Calculated properties

α-gallium nitride, point defect Mo_i, charge +2, spin 1, about Cs symmetry, nucleus: Ga with 4 N at 1.94 to 1.96 Å, 3.68 Å from the atom with the most spin, mean of 2 alike
functional: PBEsol on HSE06 geometries
remark: the isotropic part lacks core polarization
A_iso(⁶⁹Ga): 37.2 MHz
Ga-69 dipolar hyperfine constant A_dip (A∥ = A_iso + 2A_dip): 1.97 MHz

cubic gallium arsenide, Si_As-V_As, charge +1, spin 1/2, about Cs symmetry, nucleus: Ga with 3 As at 2.40 Å, 4.34 Å from the atom with the most spin, mean of 2 alike
functional: DD-PBE0 on HSE06 geometries
remark: this charge is never the stable one; the isotropic part lacks core polarization
A_iso(⁶⁹Ga): 19.4 MHz
Ga-69 dipolar hyperfine constant A_dip (A∥ = A_iso + 2A_dip): 13.8 MHz

β-Ga2O3 [C2/m], Al on Ga's site next to Zn on Ga's site, charge +1, spin 1, on the Ga site with 4 O at a mean 1.84 Å and the Ga site with 6 O at a mean 2.00 Å, about C1 symmetry, nucleus: Ga with 4 O at 1.82 to 1.92 Å, 1.92 Å from the atom with the most spin
functional: PBEsol on HSE06 geometries
remark: the isotropic part lacks core polarization
A_iso(⁶⁹Ga): -26.5 MHz
Ga-69 dipolar hyperfine constant A_dip (A∥ = A_iso + 2A_dip): -0.57 MHz